DFT results

| Crystal | Space group | Functional | Result |
|---|---|---|---|
| IrAc<sub>4</sub>CTeI | P3m1 | r2SCAN | net spin moment 0.00 Bohr magnetons per atom |
| In<sub>2</sub>AsSe | P4/mmm | r2SCAN | intrinsic London penetration depth from r²SCAN, with any correction for spin-orbit coupling 38 nm; clean-limit coherence length (r2SCAN, with any SOC correction) 6922 nm; r2SCAN λ⟨ω²⟩ with spin-orbit correction where applied 79 meV²; logarithmic moment ω<sub>log</sub> of the Eliashberg spectral function at the r2SCAN level, after any spin-orbit correction 13.3 meV |